Ag substituting for Hg (site 5 of 5) in Hg5Se2Te3 in Cm (1 in 15) was studied in GGA-PBE, where its unit-cell edge length a equals 7.933 angstrom, its b equals 4.584 angstrom, its c-axis lattice parameter equals 18.86 angstrom, its average distance from the dopant site to its 4 nearest neighbors equals 2.758 angstrom and its volumetric strain based on volume per atom equals -1.190 %.
Al3GaP4 in P-43m was studied in optB88-vdW, where its mixing enthalpy with respect to F-43m GaP and F-43m AlP equals 1.739 meV atom⁻¹.